Computed values

Within DFT (PBEsol), orthorhombic Ru2C (Pnnm) is found to have a density of states within about 0.2 eV of the Fermi level of 1.020 states/eV per atom.